DFT results

hexagonal La2O3 (P-3m1), F on O's site next to a vacancy of O, charge -1, spin 1, on the O site with 6 La at a mean 2.73 Å and the O site with 4 La at a mean 2.39 Å, about Cs symmetry, nucleus: La with 6 O at 2.41 to 3.04 Å, with the most spin by DD-PBE0 on HSE06 geometries (remark: hardly checked against measurements for such a metal; the orbital term is left out, and may be large; the isotropic part lacks core polarization) → ¹³⁹La Fermi contact hyperfine coupling 144 MHz, ¹³⁹La dipolar hyperfine term A_dip (A∥ = A_iso + 2A_dip) 6.62 MHz